Calculated properties

formula	symmetry	case	functional	remark	result
Y$_2$NiAs$_2$	P6$_3$/mmc	$\mathrm{Sc_{Y}}$ defect, 1 of 12 replaced	HSE06	-	density of states within about 0.4 eV of the Fermi level 0.162 states/eV per atom
mitrofanovite Pt$_3$Te$_4$	R$\bar{3}$m	$\mathrm{Re_{Pt}}$ defect (next to 3 Pt and 3 Te), 1 of 12 replaced	r2SCAN+SOC	-	density of states within about 0.4 eV of the Fermi level 0.351 states/eV per atom
Pt$_3$In$_2$	P6$_3$/mmc	$\mathrm{Ag_{Pt}}$ defect, 1 of 24 replaced	HSE06	-	density of states within about 0.4 eV of the Fermi level 0.175 states/eV per atom
monoclinic WP$_2$	-	-	BEEF-vdW	-	density of states within about 0.4 eV of the Fermi level 0.327 states/eV per atom
PdCu4	C2/m	neutral B interstitial, 30-atom cell	rev-vdW-DF2	-	density of states within about 0.4 eV of the Fermi level 0.318 states/eV per atom
HfZrTa$_2$Ge$_2$	I4mm	$\mathrm{W_{Ta}}$ defect, 1 of 10 replaced	rev-vdW-DF2	-	density of states within about 0.4 eV of the Fermi level 0.425 states/eV per atom
Ba$_2$Au$_3$Sn$_4$Ge	P$\bar{4}$m2	$\mathrm{V_{Sn}}^{0}$ defect (site 1 of 3), 30-atom supercell	AM05	-	density of states within about 0.4 eV of the Fermi level 0.389 states/eV per atom
Pt3Cu5	Cmmm	neutral Pt vacancy (next to 10 Cu and 2 Pt), 32-atom cell	HISS	-	density of states within about 0.4 eV of the Fermi level 0.308 states/eV per atom
Ta2MoAl8Ni	P3m1	-	LDA	-	density of states within about 0.4 eV of the Fermi level 0.338 states/eV per atom
YMn₂Al₂C	P4/mmm	Ge at the C position, substituted fraction x = 1/4	r2SCAN	-	density of states within about 0.4 eV of the Fermi level 0.428 states/eV per atom; spin polarisation near the Fermi level 6.08 %; net spin moment of the cell 21.89 μB; largest spin moment on one atom 3.061 μB
rock-salt MnN	Fm$\bar{3}$m	$\mathrm{Ag_{Mn}}$ defect, 1 of 16 replaced	SCAN+rVV10	not the ground state	density of states within about 0.4 eV of the Fermi level 0.358 states/eV per atom; spin polarisation near the Fermi level 46.33 %; net spin moment of the cell 55.5 μB; largest spin moment on one atom 3.680 μB
CaY$_2$In$_9$	P4/mmm	$\mathrm{Sn_{In}}$ defect (site 1 of 4), 1 of 18 replaced	LDA	-	density of states within about 0.4 eV of the Fermi level 0.485 states/eV per atom